Compound & Space group & Functional & Remark & Result \\
\hline
SrAuI & R-3m & vdW-DF-cx & - & E_f -1.16 eV/atom \\
CsYSe2 & P63/mmc & the study of doping limits (r2SCAN, against HSE06's band edges) & - & p-type doping limit relative to the valence band maximum -0.37 eV; n-type Fermi-level limit below EC -0.78 eV \\
GdNi2Ge2 & I4/mmm & r²SCAN & - & total magnetic moment per atom 0.00 Bohr magnetons per atom \\
SmPdAg2 & P4/mmm & r²SCAN & 4f moments left out & total magnetic moment per atom 0.00 Bohr magnetons per atom \\
Ag2CdSiS4 & I-42m & r²SCAN & - & E_f -0.56 eV/atom \\
Ba(BrO3)Br & Cmc21 & r²SCAN & - & volume per atom 25.1 Å³ per atom \\
SrMo2N3(0001) slab & P-6m2 & r2SCAN+rVV10 & - & surface energy per unit area 1.02 J m⁻² \\
Na2SnSe3 & Cc & r2SCAN+rVV10 & - & total magnetic moment per atom 0.00 Bohr magnetons per atom \\
Ti(HPO3)2 & P-3m1 & r2SCAN+rVV10 & - & computed minimum direct band gap 2.94 eV \\
ZrTeSe(10-1) slab & C2/m & r2SCAN+rVV10 & - & ionization potential 5.41 eV \\
PbSb2F12 & P-1 & r2SCAN+rVV10 & - & ρ 5.68 g/cm^3; formation energy ΔEcp relative to the most competing phases -22 meV atom⁻¹; cohesive energy 3.85 eV/atom \\
ZrWRu2P2(11-1) slab & P21/m & PET-MAD, on structures that it relaxed and DFT didn't & on (11−1), nearest to Ru and W & N2 dissociation barrier from the adsorbed state, with energies and relaxed structures from a machine-learned interatomic potential 1.04 eV; MLIP transition-state energy for N2 dissociation on MLIP-relaxed structures -0.81 eV; dissociative adsorption energy of N2 with fragments on neighboring sites, relaxed and evaluated with a machine-learned potential -1.99 eV \\